DFT results

ωB97X-D3(BJ) run on gas-phase reaction Ru(C2H5)Cp(CO)2 + SiH(OSiH3)3 → RuH(C2H5)(CO)2 + Si(OSiH3)3(cyclo[CHCHCHCHCH]), second reactant: a molecular model of a hydride; surface modeled: silica finished: R_Ru–C (reacting bond in reactant 1) = 2.25 Å, Mayer bond order of the reacting Ru-C bond in the first reactant = 1.82, Hirshfeld charge q_Ru in reactant 1 = 0.33 e, reacting Si-H bond distance in reactant 2 = 1.47 Å, BO_Mayer(Si–H) of the reacting bond in reactant 2 = 0.97, net atomic charge of the reacting Si in reactant 2 by Hirshfeld partitioning = 0.56 e
ωB97X-D3(BJ) run on the reactant complex of the gas-phase protolysis Ru(MeCp)2 + HCOOH → Ru(HCOO)(MeCp) + MeCpH, singlet; MeCpH: 1-methylcyclopentadiene finished: ruthenium–carbon distance for the bond that the reaction cleaves = 2.16 Å, Mayer bond index of the Ru-C bond that the reaction cleaves = 2.44, hydrogen–oxygen distance for the bond that the reaction cleaves = 0.99 Å, Mayer bond index of the H-O bond that the reaction cleaves = 0.88, Ru–O distance (bond formed in the reaction) = 3.55 Å, Mayer bond order of the new Ru–O bond made by the reaction = 0.00